Task: estimate the transition-state theory on r2SCAN+rVV10 result for the reaction Ge-S + NH3 → Ge-NH2 + H-S of one molecule with one Ge-S bond in amorphous GeS2 (at one 2.15 Å bond picked for a low transition state, with the attacked Ge bonded to 3 S, and the leaving S to 2 Ge at an angle of 105° to the bond) (remark: not checked against measurements; a learned potential made the glass; the highest of 2 saddles; no tunnelling or back reaction).
Answer: log10 prefactor (s⁻¹, incl. ZPE term, 25 °C) 15.5, log10(k/s⁻¹) at 400 °C, with the molecule already next to the bond 1.6, log10 per-bond rate (s⁻¹, equilibrated with 1 bar of gas, 400 °C) 1.6, log10 prefactor (s⁻¹, incl. ZPE term, 400 °C) 14.1, log10(k/s⁻¹) at 900 °C, with the molecule already next to the bond 6.5 and log10 per-bond rate (s⁻¹, equilibrated with 1 bar of gas, 900 °C) 6.3